First-principles data

Compound, Case, Method, Remark, Theoretical band gap [eV], experiment
perovskite KNiF3, -0.8% biaxial strain in the (001) plane, hybrid DFT (HSE06), doubtful, 0.00, "unstrained KNiF3 (cubic perovskite, Pm-3m): band gap 6.2 eV (approximate value)"